Calculated properties

v2-sregTM gives BiLuO₆Ra₂ in Fm3̄m (remark: doubtful) a hole effective mass mh* harmonically averaged over directions of 1.108 mₑ.